First-principles data

| Compound | Space group | Functional | Remark | Result |
|---|---|---|---|---|
| orthorhombic BaNiO5Pr2 | Immm, no. 71 | r2SCAN | 4f moments left out | maximum local magnetic moment 1.55 Bohr magnetons; net magnetization 0.00 T; ferromagnetic stabilization energy relative to the lowest competing magnetic order -79 meV per magnetic atom |
| Hf2Co3Ni4 | C2/m | r2SCAN | - | maximum local magnetic moment 1.62 Bohr magnetons; net magnetization 0.00 T; modulus of the electron spin polarization P(EF) 0.00 %; ferromagnetic stabilization energy relative to the lowest competing magnetic order -9 meV per magnetic atom |